Computed values

Al(C2H5)Cl2 adsorbed on Al-terminated NiAl(100) by optB88-vdW//rev-vdW-DF2 (remark: the same calculation in rev-vdW-DF2 missed its lab check on binding energies) → harmonic free energy of adsorption at 10 Pa (200 °C) -1.34 eV, harmonic free energy of adsorption at 10 Pa (300 °C) -1.07 eV, harmonic free energy of adsorption at 10 Pa (400 °C) -0.80 eV